DFT results

CuFe5Se6 (space group P-3m1), P substituting for Se (site 3 of 3), 16.7% P / PBE / DOS near EF (about ±0.4 eV) 0.832 states/eV per atom / spin polarization near EF -12.44 % / total magnetic moment per cell 2.614 μB / maximum local spin moment 1.232 μB